DFT results

r2SCAN run on Ag16 Ge8 Hg7 Rh1 S32 (P1) finished: E_f = -0.29 eV per atom
r2SCAN run on Al1 Ta8 (I4/mmm) finished: E_f = -0.05 eV per atom
r2SCANh run on Cu16Zn7SnSi8S32 (Cm) finished: E_f = -0.69 eV per atom
r2SCAN run on Ca2Ga2O2Se3 (P-3m1) finished: E_f = -1.88 eV per atom